Calculations on the C–P pair (neutral atoms, isolated) (lowest state found, referenced to the free atoms) with scalar-relativistic Hartree-Fock (remark: not checked against measurements) yield an interatomic potential at 0.07 Å of 11630.2 eV, an interatomic potential at 0.1 Å of 6900.3 eV, an interatomic potential at 0.125 Å of 4852.9 eV, an interatomic potential at 0.15 Å of 3593.9 eV, an interatomic potential at 0.2 Å of 2189.4 eV and an interatomic potential at 0.25 Å of 1438.7 eV.
With scalar-relativistic LDA, we obtain for the K–Ir pair (neutral atoms, isolated) (lowest state found, referenced to the free atoms) (remark: not checked against measurements; lacks spin-orbit coupling, which matters here) an interatomic potential at 1.6 Å of 4.804 eV, an interatomic potential at 1.8 Å of 0.100 eV, an interatomic potential at 2 Å of -1.349 eV and an interatomic potential at 2.2 Å of -2.125 eV.
Calculations on an isolated pair of neutral Ca and Co atoms (lowest electronic state found, relative to the separate atoms) with scalar-relativistic Hartree-Fock (remark: not checked against measurements) yield an interatomic potential at 1.8 Å of 6.103 eV and an interatomic potential at 2 Å of 4.337 eV.
Calculations on an isolated pair of neutral P and Kr atoms (lowest electronic state found, relative to the separate atoms) with scalar-relativistic ωB97M-V (remark: not checked against measurements) yield an interatomic potential at 3 Å of 0.240 eV, an interatomic potential at 3.25 Å of 0.091 eV and an interatomic potential at 3.5 Å of 0.025 eV.
With scalar-relativistic CCSD(T), we obtain for the Ne–Ru pair (neutral atoms, isolated) (lowest state found, referenced to the free atoms) (remark: not checked against measurements) an interatomic potential at 1.2 Å of 28.95 eV, an interatomic potential at 1.3 Å of 18.79 eV, an interatomic potential at 1.4 Å of 12.31 eV, an interatomic potential at 1.5 Å of 8.108 eV, an interatomic potential at 1.6 Å of 5.385 eV and an interatomic potential at 1.8 Å of 2.666 eV.
Calculations on an isolated pair of neutral Sc and Ag atoms (lowest electronic state found, relative to the separate atoms) with scalar-relativistic MP2 (remark: not checked against measurements) yield an interatomic potential at 1.3 Å of 33.64 eV, an interatomic potential at 1.4 Å of 22.01 eV, an interatomic potential at 1.5 Å of 13.98 eV, an interatomic potential at 1.6 Å of 9.038 eV, an interatomic potential at 1.8 Å of 3.287 eV and an interatomic potential at 2 Å of 0.549 eV.
Calculations on the Na–Sr pair (neutral atoms, isolated) (lowest state found, referenced to the free atoms) with scalar-relativistic LDA (remark: not checked against measurements) yield an interatomic potential at 1.8 Å of 5.757 eV, an interatomic potential at 2 Å of 3.453 eV, an interatomic potential at 2.2 Å of 2.220 eV, an interatomic potential at 2.4 Å of 1.394 eV, an interatomic potential at 2.6 Å of 0.733 eV and an interatomic potential at 2.8 Å of 0.278 eV.
With scalar-relativistic PBE0, we obtain for an isolated pair of neutral Sc and As atoms (lowest electronic state found, relative to the separate atoms) (remark: not checked against measurements) an interatomic potential at 0.6 Å of 676.5 eV, an interatomic potential at 0.7 Å of 409.0 eV, an interatomic potential at 0.8 Å of 261.6 eV, an interatomic potential at 0.9 Å of 170.1 eV, an interatomic potential at 1 Å of 110.3 eV and an interatomic potential at 1.1 Å of 71.45 eV.